Calculated properties

the gas-phase reaction Ru(EtCp)2 + Si(OH)(NH2)3 → Ru(OSi(NH2)3)(EtCp) + EtCpH (second reactant: a molecular model of a silanol on nitride; surface modeled: silicon nitride; EtCpH: 1-ethylcyclopentadiene) was studied in transition-state theory with Eckart tunneling on PW6B95-D3(BJ)//ωB97X-D3(BJ) (remark: not checked against measurements; another of the model's groups binds in the highest saddle, which may lie too low; part of the path wasn't followed, so the barrier may be higher), where its log10 k at 100 °C (high-pressure limit, k in cm³ molecule⁻¹ s⁻¹) equals -40.6, its log10 k at 200 °C (high-pressure limit, k in cm³ molecule⁻¹ s⁻¹) equals -35.5, its log10 k at 300 °C (high-pressure limit, k in cm³ molecule⁻¹ s⁻¹) equals -32.2 and its log10 k at 400 °C (high-pressure limit, k in cm³ molecule⁻¹ s⁻¹) equals -29.8.

Within transition-state theory with Eckart tunneling on PW6B95-D3(BJ)//ωB97X-D3(BJ), gas-phase ligand exchange between SiHCl3 and TiCl4 to form SiCl4 and TiHCl3 (remark: not checked against measurements) is found to have a log10 k at 100 °C (high-pressure limit, k in cm³ molecule⁻¹ s⁻¹) of -31.3, a log10 k at 200 °C (high-pressure limit, k in cm³ molecule⁻¹ s⁻¹) of -27.8, a log10 k at 300 °C (high-pressure limit, k in cm³ molecule⁻¹ s⁻¹) of -25.6 and a log10 k at 400 °C (high-pressure limit, k in cm³ molecule⁻¹ s⁻¹) of -23.9.

the gas-phase reaction MoOF4 + B(OH)(OSiH3)2 → MoO(OB(OSiH3)2)F3 + HF (second reactant: a molecular model of boron's hydroxyl; surface modeled: silica) was studied in transition-state theory with Eckart tunneling on ωB97M-V//ωB97X-D3(BJ) (remark: not checked against measurements), where its log10 k at 100 °C (high-pressure limit, k in cm³ molecule⁻¹ s⁻¹) equals -18.8, its log10 k at 200 °C (high-pressure limit, k in cm³ molecule⁻¹ s⁻¹) equals -18.0, its log10 k at 300 °C (high-pressure limit, k in cm³ molecule⁻¹ s⁻¹) equals -17.5 and its log10 k at 400 °C (high-pressure limit, k in cm³ molecule⁻¹ s⁻¹) equals -17.1.

the gas-phase reaction HfI4 + C6H5OH → Hf(OC6H5)I3 + HI (second reactant: a molecular model of a phenolic hydroxyl; surface modeled: an oxidised carbon mask, or a resist) was studied in transition-state theory with Eckart tunneling on PW6B95-D3(BJ)//ωB97X-D3(BJ) (remark: not checked against measurements), where its log10 k at 100 °C (high-pressure limit, k in cm³ molecule⁻¹ s⁻¹) equals -16.4, its log10 k at 200 °C (high-pressure limit, k in cm³ molecule⁻¹ s⁻¹) equals -16.0, its log10 k at 300 °C (high-pressure limit, k in cm³ molecule⁻¹ s⁻¹) equals -15.7 and its log10 k at 400 °C (high-pressure limit, k in cm³ molecule⁻¹ s⁻¹) equals -15.5.

the gas-phase conversion of MoF6 to MoF5I via protonolysis by HI with release of HF was studied in transition-state theory with Eckart tunneling on PW6B95-D3(BJ)//ωB97X-D3(BJ) (remark: the same calculation in ωB97M-V missed its lab check on rates), where its log10 k at 100 °C (high-pressure limit, k in cm³ molecule⁻¹ s⁻¹) equals -26.4, its log10 k at 200 °C (high-pressure limit, k in cm³ molecule⁻¹ s⁻¹) equals -23.5, its log10 k at 300 °C (high-pressure limit, k in cm³ molecule⁻¹ s⁻¹) equals -21.6 and its log10 k at 400 °C (high-pressure limit, k in cm³ molecule⁻¹ s⁻¹) equals -20.2.

the SiCl3 + CHF3 abstraction channel of the gas-phase SiHCl3 + CF3 reaction was studied in transition-state theory with Eckart tunneling on r²SCAN-D4//ωB97X-D3(BJ), where its log10 k at 100 °C (high-pressure limit, k in cm³ molecule⁻¹ s⁻¹) equals -14.4, its log10 k at 200 °C (high-pressure limit, k in cm³ molecule⁻¹ s⁻¹) equals -14.2, its log10 k at 300 °C (high-pressure limit, k in cm³ molecule⁻¹ s⁻¹) equals -14.1 and its log10 k at 400 °C (high-pressure limit, k in cm³ molecule⁻¹ s⁻¹) equals -14.0.

the gas-phase conversion of AlH(CH3)2 to AlH(CH3O)(CH3) via protonolysis by CH3OH with release of CH4 was studied in transition-state theory with Eckart tunneling on r²SCAN-D4//ωB97X-D3(BJ) (remark: the same calculation in ωB97M-V missed its lab check on rates; overstated, as the saddle lies below the reactants), where its log10 k at 100 °C (high-pressure limit, k in cm³ molecule⁻¹ s⁻¹) equals -9.7, its log10 k at 200 °C (high-pressure limit, k in cm³ molecule⁻¹ s⁻¹) equals -10.4, its log10 k at 300 °C (high-pressure limit, k in cm³ molecule⁻¹ s⁻¹) equals -11.0 and its log10 k at 400 °C (high-pressure limit, k in cm³ molecule⁻¹ s⁻¹) equals -11.4.

the gas-phase oxidative addition Rh(hfac)(CO) + NH3 → RhH(hfac)(NH2)(CO) (hfac: hexafluoroacetylacetonate) was studied in transition-state theory with Eckart tunneling on ωB97M-V//ωB97X-D3(BJ) (remark: this method missed its lab check on rates; may be far slower at low pressure; the pair may be trapped as a complex), where its log10 k at 100 °C (high-pressure limit, k in cm³ molecule⁻¹ s⁻¹) equals -14.6, its log10 k at 200 °C (high-pressure limit, k in cm³ molecule⁻¹ s⁻¹) equals -14.5, its log10 k at 300 °C (high-pressure limit, k in cm³ molecule⁻¹ s⁻¹) equals -14.4 and its log10 k at 400 °C (high-pressure limit, k in cm³ molecule⁻¹ s⁻¹) equals -14.3.

the gas-phase protolysis Ru(EtCp)(dmpd) + HCl → Ru(EtCp)Cl + Hdmpd (Hdmpd: 2,4-dimethyl-1,3-pentadiene, dmpd: 2,4-dimethylpentadienyl) was studied in transition-state theory with Eckart tunneling on ωB97M-V//ωB97X-D3(BJ) (remark: this method missed its lab check on rates), where its log10 k at 100 °C (high-pressure limit, k in cm³ molecule⁻¹ s⁻¹) equals -20.8, its log10 k at 200 °C (high-pressure limit, k in cm³ molecule⁻¹ s⁻¹) equals -19.2, its log10 k at 300 °C (high-pressure limit, k in cm³ molecule⁻¹ s⁻¹) equals -18.2 and its log10 k at 400 °C (high-pressure limit, k in cm³ molecule⁻¹ s⁻¹) equals -17.5.

the gas-phase reaction Hf(CH3O)(MeCp)2(CH3) + C6H5OH → Hf(OC6H5)(MeCp)2(CH3) + CH3OH (second reactant: a molecular model of a phenolic hydroxyl; surface modeled: an oxidised carbon mask, or a resist) was studied in transition-state theory with Eckart tunneling on r²SCAN-D4//ωB97X-D3(BJ) (remark: not checked against measurements; overstated, as the saddle lies below the reactants), where its log10 k at 100 °C (high-pressure limit, k in cm³ molecule⁻¹ s⁻¹) equals -16.0, its log10 k at 200 °C (high-pressure limit, k in cm³ molecule⁻¹ s⁻¹) equals -16.2, its log10 k at 300 °C (high-pressure limit, k in cm³ molecule⁻¹ s⁻¹) equals -16.4 and its log10 k at 400 °C (high-pressure limit, k in cm³ molecule⁻¹ s⁻¹) equals -16.4.

the gas-phase conversion of MoO2Cl2 to MoO2ClI via protonolysis by HI with release of HCl was studied in transition-state theory with Eckart tunneling on r²SCAN-D4//ωB97X-D3(BJ) (remark: the same calculation in ωB97M-V missed its lab check on rates), where its log10 k at 100 °C (high-pressure limit, k in cm³ molecule⁻¹ s⁻¹) equals -20.3, its log10 k at 200 °C (high-pressure limit, k in cm³ molecule⁻¹ s⁻¹) equals -18.8, its log10 k at 300 °C (high-pressure limit, k in cm³ molecule⁻¹ s⁻¹) equals -17.8 and its log10 k at 400 °C (high-pressure limit, k in cm³ molecule⁻¹ s⁻¹) equals -17.1.

Within transition-state theory with Eckart tunneling on PBE0-D3(BJ)//ωB97X-D3(BJ), the oxidative addition reaction Pt(CH3)2(CO) + HCl → PtH(CH3)2Cl(CO) in the gas phase (remark: the same calculation in ωB97M-V missed its lab check on rates; overstated, as the saddle lies below the reactants; may be far slower at low pressure) is found to have a log10 k at 100 °C (high-pressure limit, k in cm³ molecule⁻¹ s⁻¹) of -12.7, a log10 k at 200 °C (high-pressure limit, k in cm³ molecule⁻¹ s⁻¹) of -12.7, a log10 k at 300 °C (high-pressure limit, k in cm³ molecule⁻¹ s⁻¹) of -12.8 and a log10 k at 400 °C (high-pressure limit, k in cm³ molecule⁻¹ s⁻¹) of -12.7.

the gas-phase oxygen atom transfer reaction MoO2Br2 + CO → MoOBr2 + CO2 was studied in transition-state theory with Eckart tunneling on PW6B95-D3(BJ)//ωB97X-D3(BJ) (remark: the same calculation in ωB97M-V missed its lab check on rates; needs a change of spin, so may be far slower), where its base-10 logarithm of the bimolecular rate constant in cm³ molecule⁻¹ s⁻¹ for the singlet path at 100 °C in the high-pressure limit equals -29.9, its base-10 logarithm of the bimolecular rate constant in cm³ molecule⁻¹ s⁻¹ for the singlet path at 200 °C in the high-pressure limit equals -26.5, its base-10 logarithm of the bimolecular rate constant in cm³ molecule⁻¹ s⁻¹ for the singlet path at 300 °C in the high-pressure limit equals -24.2 and its base-10 logarithm of the bimolecular rate constant in cm³ molecule⁻¹ s⁻¹ for the singlet path at 400 °C in the high-pressure limit equals -22.6.

the oxidative addition reaction RhCl(PF3)2 + H2O → RhH(OH)Cl(PF3)2 in the gas phase was studied in transition-state theory with Eckart tunneling on ωB97M-V//ωB97X-D3(BJ) (remark: this method missed its lab check on rates; may be far slower at low pressure), where its log10 k at 100 °C (high-pressure limit, k in cm³ molecule⁻¹ s⁻¹) equals -24.1, its log10 k at 200 °C (high-pressure limit, k in cm³ molecule⁻¹ s⁻¹) equals -21.9, its log10 k at 300 °C (high-pressure limit, k in cm³ molecule⁻¹ s⁻¹) equals -20.4 and its log10 k at 400 °C (high-pressure limit, k in cm³ molecule⁻¹ s⁻¹) equals -19.3.

the gas-phase reaction MoOF4 + Si(CH3)(OSiH3)3 → Mo(OSi(OSiH3)3)(CH3)F4 (second reactant: a molecular model of a methyl; surface modeled: a low-k organosilicate) was studied in transition-state theory with Eckart tunneling on PBE0-D3(BJ)//ωB97X-D3(BJ) (remark: not checked against measurements), where its log10 k at 100 °C (high-pressure limit, k in cm³ molecule⁻¹ s⁻¹) equals -45.2, its log10 k at 200 °C (high-pressure limit, k in cm³ molecule⁻¹ s⁻¹) equals -39.0, its log10 k at 300 °C (high-pressure limit, k in cm³ molecule⁻¹ s⁻¹) equals -35.0 and its log10 k at 400 °C (high-pressure limit, k in cm³ molecule⁻¹ s⁻¹) equals -32.1.

the gas-phase activation of SiH4 by Rh(Me-amd)(CO)2 to give the oxidative addition product RhH(Me-amd)(SiH3)(CO)2 (Me-amd: N,N'-dimethylacetamidinate) was studied in transition-state theory with Eckart tunneling on PW6B95-D3(BJ)//ωB97X-D3(BJ) (remark: the same calculation in ωB97M-V missed its lab check on rates; may be far slower at low pressure), where its log10 k at 100 °C (high-pressure limit, k in cm³ molecule⁻¹ s⁻¹) equals -20.9, its log10 k at 200 °C (high-pressure limit, k in cm³ molecule⁻¹ s⁻¹) equals -19.3, its log10 k at 300 °C (high-pressure limit, k in cm³ molecule⁻¹ s⁻¹) equals -18.3 and its log10 k at 400 °C (high-pressure limit, k in cm³ molecule⁻¹ s⁻¹) equals -17.6.

the bimolecular gas-phase addition step SiH4 + MoO2Cl2 → MoO(SiH3)(OH)Cl2 was studied in transition-state theory with Eckart tunneling on CCSD(T)//ωB97X-D3(BJ) (remark: not checked against measurements; may be far slower at low pressure; its basis overbinds saddles with such heavy atoms, so the barrier is probably too low), where its log10 k at 100 °C (high-pressure limit, k in cm³ molecule⁻¹ s⁻¹) equals -37.6, its log10 k at 200 °C (high-pressure limit, k in cm³ molecule⁻¹ s⁻¹) equals -32.5, its log10 k at 300 °C (high-pressure limit, k in cm³ molecule⁻¹ s⁻¹) equals -29.1 and its log10 k at 400 °C (high-pressure limit, k in cm³ molecule⁻¹ s⁻¹) equals -26.7.

Within transition-state theory with Eckart tunneling on PW6B95-D3(BJ)//ωB97X-D3(BJ), the gas-phase protolysis SiH2Cl2 + HN(CH3)2 → SiH2ClN(CH3)2 + HCl (remark: the same calculation in ωB97M-V missed its lab check on rates) is found to have a log10 k at 100 °C (high-pressure limit, k in cm³ molecule⁻¹ s⁻¹) of -16.4, a log10 k at 200 °C (high-pressure limit, k in cm³ molecule⁻¹ s⁻¹) of -16.0, a log10 k at 300 °C (high-pressure limit, k in cm³ molecule⁻¹ s⁻¹) of -15.7 and a log10 k at 400 °C (high-pressure limit, k in cm³ molecule⁻¹ s⁻¹) of -15.5.

the gas-phase conversion of WCl6 to W(CH3O)Cl5 via protonolysis by CH3OH with release of HCl was studied in transition-state theory with Eckart tunneling on PBE0-D3(BJ)//ωB97X-D3(BJ) (ωB97X-V for some structures) (remark: the same calculation in ωB97M-V missed its lab check on rates; part of the path wasn't followed, so the barrier may be higher), where its log10 k at 100 °C (high-pressure limit, k in cm³ molecule⁻¹ s⁻¹) equals -23.3, its log10 k at 200 °C (high-pressure limit, k in cm³ molecule⁻¹ s⁻¹) equals -21.2, its log10 k at 300 °C (high-pressure limit, k in cm³ molecule⁻¹ s⁻¹) equals -19.9 and its log10 k at 400 °C (high-pressure limit, k in cm³ molecule⁻¹ s⁻¹) equals -18.9.

the gas-phase reaction MoOF4 + cyclo[NHSiH2NHSiH2] → MoO(NHSiH2NHSiH2F)F3 (second reactant: a molecular model of a silazane ring of two Si; surface modeled: silicon nitride) was studied in transition-state theory with Eckart tunneling on PW6B95-D3(BJ)//ωB97X-D3(BJ) (remark: not checked against measurements; a structure keeps a stray imaginary mode; overstated, as the saddle lies below the reactants), where its log10 k at 100 °C (high-pressure limit, k in cm³ molecule⁻¹ s⁻¹) equals -10.1, its log10 k at 200 °C (high-pressure limit, k in cm³ molecule⁻¹ s⁻¹) equals -11.0, its log10 k at 300 °C (high-pressure limit, k in cm³ molecule⁻¹ s⁻¹) equals -11.7 and its log10 k at 400 °C (high-pressure limit, k in cm³ molecule⁻¹ s⁻¹) equals -12.1.

gas-phase ligand exchange between TaF5 and SiH(CH3)3 to form TaHF4 and SiF(CH3)3 was studied in transition-state theory with Eckart tunneling on PW6B95-D3(BJ)//ωB97X-D3(BJ) (remark: not checked against measurements), where its log10 k at 100 °C (high-pressure limit, k in cm³ molecule⁻¹ s⁻¹) equals -20.9, its log10 k at 200 °C (high-pressure limit, k in cm³ molecule⁻¹ s⁻¹) equals -19.5, its log10 k at 300 °C (high-pressure limit, k in cm³ molecule⁻¹ s⁻¹) equals -18.6 and its log10 k at 400 °C (high-pressure limit, k in cm³ molecule⁻¹ s⁻¹) equals -18.0.

Within transition-state theory with Eckart tunneling on r²SCAN-D4//ωB97X-D3(BJ), the gas-phase abstraction Ir(EtCp)(chd) + CH3 → Ir(cyclo[CH2CHCHCHCHCH])(EtCp) + CH4 (chd: 1,3-cyclohexadiene) (remark: not checked against measurements) is found to have a log10 k at 100 °C (high-pressure limit, k in cm³ molecule⁻¹ s⁻¹) of -15.8, a log10 k at 200 °C (high-pressure limit, k in cm³ molecule⁻¹ s⁻¹) of -15.4, a log10 k at 300 °C (high-pressure limit, k in cm³ molecule⁻¹ s⁻¹) of -15.0 and a log10 k at 400 °C (high-pressure limit, k in cm³ molecule⁻¹ s⁻¹) of -14.8.

Within transition-state theory with Eckart tunneling on ωB97M-V//ωB97X-D3(BJ) (ωB97X-V for some structures), the gas-phase reaction MoOCl4 + SiH(OSiH3)3 → MoO(Si(OSiH3)3)Cl3 + HCl (second reactant: a molecular model of a hydride; surface modeled: silica) (remark: not checked against measurements) is found to have a log10 k at 100 °C (high-pressure limit, k in cm³ molecule⁻¹ s⁻¹) of -30.0, a log10 k at 200 °C (high-pressure limit, k in cm³ molecule⁻¹ s⁻¹) of -26.8, a log10 k at 300 °C (high-pressure limit, k in cm³ molecule⁻¹ s⁻¹) of -24.7 and a log10 k at 400 °C (high-pressure limit, k in cm³ molecule⁻¹ s⁻¹) of -23.2.

the gas-phase reaction Hf(CH3)2Cp2 + B(OH)(OSiH3)2 → Hf(OB(OSiH3)2)(CH3)Cp2 + CH4 (second reactant: a molecular model of boron's hydroxyl; surface modeled: silica) was studied in transition-state theory with Eckart tunneling on PBE0-D3(BJ)//ωB97X-D3(BJ) (remark: not checked against measurements), where its log10 k at 100 °C (high-pressure limit, k in cm³ molecule⁻¹ s⁻¹) equals -20.4, its log10 k at 200 °C (high-pressure limit, k in cm³ molecule⁻¹ s⁻¹) equals -19.8, its log10 k at 300 °C (high-pressure limit, k in cm³ molecule⁻¹ s⁻¹) equals -19.4 and its log10 k at 400 °C (high-pressure limit, k in cm³ molecule⁻¹ s⁻¹) equals -19.1.